First-principles data

With r²SCAN, we obtain for the tetragonal Cu$_{2}$In$_{2}$NiPdZr$_{2}$ (101) surface in P$\bar{4}$m2 (terminated by 2 In over NiPd) a work function of 4.2 eV.
Calculations on the (001) surface of Ta3As in C2/c (ending in Ta over Ta and Ta) with r²SCAN yield a work function of 3.6 eV.
Calculations on the hexagonal FeTe$_{2}$Zr$_{6}$ (11$\bar{2}$0) surface in P$\bar{6}$2m (terminated by Zr over 2 Zr) with r²SCAN yield a work function of 3.5 eV.
Calculations on the (0001) surface of Mn3Cr2Te8 in P-3m1 (ending in Cr over 3 Te) with r2SCAN+rVV10 yield a work function of 4.2 eV.
With r2SCAN+rVV10, we obtain for the (001) surface of Sb17S27 in P1 (ending in 2.5 S (out of 3 S) over 3 Sb) a work function of 5.1 eV.
Calculations on the tetragonal CuPd$_{3}$Zr$_{2}$ (001) surface in P4mm (terminated by Pd over Zr) with r²SCAN yield a work function of 4.8 eV.
Calculations on the AuCu3-type Sn$_{3}$Yb (110) surface (terminated by YbSn over 2 Sn) with r²SCAN yield a work function of 3.4 eV.
With r²SCAN, we obtain for the (010) surface of Ta4W3Fe in Pmmm (ending in Ta2WFe over Ta2W2) a work function of 4.6 eV.
Calculations on the (100) surface of Ba3GaO in Pnma (ending in Ba over BaGaO) with r2SCAN+rVV10 yield a work function of 2.1 eV.
With r²SCAN, we obtain for the orthorhombic In$_{6}$LaNi$_{3}$ (001) surface in Pmmn (terminated by La over 2 In) a work function of 2.8 eV.
With r²SCAN, we obtain for the monoclinic CaO$_{3}$V (110) surface in C2/m (terminated by a half-occupied layer of O over V) a work function of 4.6 eV.
With r²SCAN, we obtain for the D019 GaMn$_{3}$ (0001) surface in P6$_{3}$/mmc (terminated by GaMn3 over GaMn3) a work function of 4.3 eV.
With r²SCAN, we obtain for the WC-type TeZr (10$\bar{1}$0) surface (terminated by Zr over Te) a work function of 3.6 eV.
With r²SCAN, we obtain for the tetragonal Au$_{5}$GaMg (001) surface in P4/mmm (terminated by 2 Au over MgAu) a work function of 4.7 eV.
Calculations on the (210) surface of CoRhAs in Pnma (ending in As over Rh) with r²SCAN yield a work function of 4.6 eV.
With r²SCAN, we obtain for the triclinic O$_{24}$TiV$_{15}$ (010) surface in P1 (terminated by 2 O over 2 V, 2 O and TiV) a work function of 4.0 eV.
Calculations on the hexagonal As$_{2}$NiZr$_{6}$ (11$\bar{2}$0) surface in P$\bar{6}$2m (terminated by 2 Zr over NiAs$_{2}$) with r²SCAN yield a work function of 3.1 eV.
Calculations on the rhombohedral Al$_{8}$Ge$_{3}$Sr$_{14}$ (01$\bar{1}$2) surface in R$\bar{3}$ (terminated by 2 Sr over Al) with r²SCAN yield a work function of 2.6 eV.
Calculations on the (11-21) surface of ScIr3B2 in P6/mmm (ending in half a plane of Ir over ScIr2B2) with r²SCAN yield a work function of 5.0 eV.
Calculations on the orthorhombic AuNa$_{4}$Tl (001) surface in Fmmm (terminated by 2 Na over Tl) with r²SCAN yield a work function of 2.7 eV.
Calculations on the orthorhombic B$_{7}$WY$_{3}$ (001) surface in Cmcm (terminated by Y over B) with r²SCAN yield a work function of 2.6 eV.
With r²SCAN, we obtain for the hexagonal ErTlZn (11$\bar{2}$4) surface in P6$_{3}$/mmc (terminated by ErTlZn over ErTlZn) a work function of 3.8 eV.
With r²SCAN, we obtain for the antiperovskite Fe$_{3}$NNi (111) surface (terminated by Fe$_{3}$Ni over N) a work function of 4.9 eV.
Calculations on the 413 MAX phase AlN$_{3}$Ti$_{4}$ (10$\bar{1}$1) surface (terminated by AlTi over N) with r²SCAN yield a work function of 4.3 eV.
Calculations on the (0001) surface of Sc4Pd2AuZn in R-3m (ending in Au over Sc) with r²SCAN yield a work function of 3.8 eV.
With r²SCAN, we obtain for the monoclinic P$_{4}$Ti$_{7}$ (001) surface in C2/m (terminated by Ti over Ti and P) a work function of 3.5 eV.
Calculations on the rhombohedral GaPtSc$_{4}$Zn$_{2}$ (11$\bar{2}$0) surface in R$\bar{3}$m (terminated by GaPtSc4Zn2 over GaPtSc4Zn2) with r²SCAN yield a work function of 3.9 eV.
With r2SCAN+rVV10, we obtain for the monoclinic La$_{6}$P$_{2}$SSe$_{3}$ (001) surface in C2/m (terminated by a half-occupied layer of S over La) a work function of 3.1 eV.
With r²SCAN, we obtain for the (101) surface of MgIr4ZnGa2 in P4/mmm (ending in half a plane of Ir over MgZn) a work function of 4.5 eV.
With r²SCAN, we obtain for the (100) surface of HfZr3N in Pmn21 (ending in HfZrN over 2 Zr) a work function of 3.1 eV.
Calculations on the (10-13) surface of La2Fe2I in P63/mmc (ending in LaFe over LaFe and I) with r2SCAN+rVV10 yield a work function of 2.9 eV.
Calculations on the monoclinic Fe$_{3}$N$_{8}$Sr$_{8}$ (001) surface in C2/m (terminated by Fe over Sr) with r²SCAN yield a work function of 2.5 eV.